Computed values

Sc3AlN2 (P63/mmc) | Boltzmann equation in the hybrid HSE06 | ratio of coherences' conductivity κ_C to total lattice thermal conductivity at 300 K (Boltzmann equation, HSE06) 1.89 % | mean phonon Γ/ω (HSE06, 300 K) 2.3 %
MnZr2Se4 (C2/m) | Boltzmann equation in the hybrid HSE06 | ratio of coherences' conductivity κ_C to total lattice thermal conductivity at 300 K (Boltzmann equation, HSE06) 8.20 % | mean relative phonon linewidth at 300 K (BTE, HSE06) 2.97 %
BaSb2O6 (P-31m) | Boltzmann equation in the hybrid HSE06 | ratio of coherences' conductivity κ_C to total lattice thermal conductivity at 300 K (Boltzmann equation, HSE06) 2.28 % | ratio of largest to smallest principal lattice thermal conductivity at 300 K from the phonon Boltzmann equation at the HSE06 level 2.82 | LTC in the most thermally resistive direction at 300 K from the phonon Boltzmann equation at the HSE06 level 3.85 W/mK | mean relative phonon linewidth at 300 K (BTE, HSE06) 0.90 % | average lattice thermal conductivity at 300 K (HSE06) 8.53 W/mK
Ga2AlAs3 (I-4m2) | Boltzmann equation in the hybrid HSE06 | ratio of coherences' conductivity κ_C to total lattice thermal conductivity at 300 K (Boltzmann equation, HSE06) 0.20 % | ratio of largest to smallest principal lattice thermal conductivity at 300 K from the phonon Boltzmann equation at the HSE06 level 1.37 | LTC in the most thermally resistive direction at 300 K from the phonon Boltzmann equation at the HSE06 level 29.38 W/mK | mean relative phonon linewidth at 300 K (BTE, HSE06) 0.40 % | average lattice thermal conductivity at 300 K (HSE06) 36.6 W/mK
brizziite (NaSbO3) | Boltzmann equation in the hybrid HSE06 | ratio of coherences' conductivity κ_C to total lattice thermal conductivity at 300 K (Boltzmann equation, HSE06) 2.30 % | ratio of largest to smallest principal lattice thermal conductivity at 300 K from the phonon Boltzmann equation at the HSE06 level 3.93 | LTC in the most thermally resistive direction at 300 K from the phonon Boltzmann equation at the HSE06 level 3.13 W/mK | mean relative phonon linewidth at 300 K (BTE, HSE06) 1.48 % | average lattice thermal conductivity at 300 K (HSE06) 9.24 W/mK
Bi2Si3O9 (P63/m) | Boltzmann equation in the hybrid HSE06 | ratio of coherences' conductivity κ_C to total lattice thermal conductivity at 300 K (Boltzmann equation, HSE06) 10.36 % | ratio of largest to smallest principal lattice thermal conductivity at 300 K from the phonon Boltzmann equation at the HSE06 level 1.17 | phonon thermal conductivity κ_ph at 300 K in the direction of poorest heat conduction, calculated with HSE06 2.38 W/mK | mean relative phonon linewidth at 300 K (BTE, HSE06) 1.97 % | HSE06-BTE ⟨κ_l⟩ at 300 K 2.66 W/mK
CaSc2O4 (Pnma) | Boltzmann equation in the hybrid HSE06 | ratio of coherences' conductivity κ_C to total lattice thermal conductivity at 300 K (Boltzmann equation, HSE06) 10.29 % | ratio of largest to smallest principal lattice thermal conductivity at 300 K from the phonon Boltzmann equation at the HSE06 level 2.39 | LTC in the most thermally resistive direction at 300 K from the phonon Boltzmann equation at the HSE06 level 4.64 W/mK | mean phonon Γ/ω (HSE06, 300 K) 1.9 % | average lattice thermal conductivity at 300 K (HSE06) 6.8 W/mK
spinel MgSc2Te4 | Boltzmann equation in the hybrid HSE06 | ratio of coherences' conductivity κ_C to total lattice thermal conductivity at 300 K (Boltzmann equation, HSE06) 3.78 % | ratio of largest to smallest principal lattice thermal conductivity at 300 K from the phonon Boltzmann equation at the HSE06 level 1.00 | LTC in the most thermally resistive direction at 300 K from the phonon Boltzmann equation at the HSE06 level 4.07 W/mK | mean phonon Γ/ω (HSE06, 300 K) 1.4 % | HSE06-BTE ⟨κ_l⟩ at 300 K 4.07 W/mK
Li2CaGeO4 (I-42m) | Boltzmann equation in the hybrid HSE06 | ratio of coherences' conductivity κ_C to total lattice thermal conductivity at 300 K (Boltzmann equation, HSE06) 6.14 % | ratio of largest to smallest principal lattice thermal conductivity at 300 K from the phonon Boltzmann equation at the HSE06 level 1.53 | LTC in the most thermally resistive direction at 300 K from the phonon Boltzmann equation at the HSE06 level 4.70 W/mK | mean relative phonon linewidth at 300 K (BTE, HSE06) 2.35 % | average lattice thermal conductivity at 300 K (HSE06) 6.36 W/mK
Mg4HgS5 (R3m) | Boltzmann equation in the hybrid HSE06 | ratio of coherences' conductivity κ_C to total lattice thermal conductivity at 300 K (Boltzmann equation, HSE06) 2.16 % | ratio of largest to smallest principal lattice thermal conductivity at 300 K from the phonon Boltzmann equation at the HSE06 level 6.88 | LTC in the most thermally resistive direction at 300 K from the phonon Boltzmann equation at the HSE06 level 1.58 W/mK | mean phonon Γ/ω (HSE06, 300 K) 1.7 % | HSE06-BTE ⟨κ_l⟩ at 300 K 7.77 W/mK
Ba4PtO6 (R-3c) | Boltzmann equation in the hybrid HSE06 | ratio of coherences' conductivity κ_C to total lattice thermal conductivity at 300 K (Boltzmann equation, HSE06) 12.69 % | ratio of largest to smallest principal lattice thermal conductivity at 300 K from the phonon Boltzmann equation at the HSE06 level 1.20 | LTC in the most thermally resistive direction at 300 K from the phonon Boltzmann equation at the HSE06 level 2.43 W/mK | mean relative phonon linewidth at 300 K (BTE, HSE06) 2.22 % | average lattice thermal conductivity at 300 K (HSE06) 2.59 W/mK
Ba3GaN3 (P63/m) | Boltzmann equation in the hybrid HSE06 | ratio of coherences' conductivity κ_C to total lattice thermal conductivity at 300 K (Boltzmann equation, HSE06) 10.87 % | ratio of largest to smallest principal lattice thermal conductivity at 300 K from the phonon Boltzmann equation at the HSE06 level 1.84 | LTC in the most thermally resistive direction at 300 K from the phonon Boltzmann equation at the HSE06 level 1.73 W/mK | mean relative phonon linewidth at 300 K (BTE, HSE06) 3.39 % | average lattice thermal conductivity at 300 K (HSE06) 2.22 W/mK